Computed values

crystal; system; theory; restoring force on O at 64.09 fs [eV/Å]; restoring force on O at 81.71 fs [eV/Å]
bare bixbyite In2O3(111); recoil ejection of O from the surface, kick along the outward normal to the O atom, which has 4 O-In bonds to the surface and lies 1.36 Å below the highest atom, 1.78 nm² cell at 0 K, one trajectory after a recoil of 7.58 eV; r²SCAN molecular dynamics; 0.53; 0.26